Q: What does r²SCAN+U give for CaCrSi4O10 [P4/ncc] (at 300 K)?
A: The Λ_median of heat-carrying phonons is 3.4 nm and the median τ_ph (heat carriers) is 1.5 ps.

Task: estimate the r²SCAN+U result for CoP₂O₆ [C2/c, monoclinic] (calculated at 600 K).
Answer: Λ_median of heat-carrying phonons 3.4 nm, thermal-conductivity-weighted median phonon group velocity 2.5 km s⁻¹ and median τ_ph (heat carriers) 1.5 ps

Q: What does r2SCAN give for Sr₄Zr₃TiO₁₂ [P1̄, triclinic] (calculated at 300 K)?
A: The Λ_median of heat-carrying phonons is 1.5 nm, the thermal-conductivity-weighted median phonon group velocity is 2.5 km s⁻¹ and the median τ_ph (heat carriers) is 0.77 ps.

Task: estimate the r2SCAN result for K2B12H12 [Fm-3] (at 600 K).
Answer: Λ_median of heat-carrying phonons 2.6 nm and median τ_ph (heat carriers) 0.94 ps